At the HSE06 on r2SCAN geometries level, an In atom (bonded to 5 O; 3.38 Å from the defect) at interstitial H (charge -1; as H on metal; nearest metals Zn at 1.6 Å, Zn at 1.7 Å, In at 3.2 Å, In at 3.4 Å and Zn at 3.4 Å) in low-density a-InGaZnO4 model with ρ = 5.53 g·cm⁻³ (remark: such values missed their lab check, which had only other elements; a learned potential made the glass; usually not the lowest form at this charge) shows an indium-115 quadrupolar coupling C_Q of 312 MHz.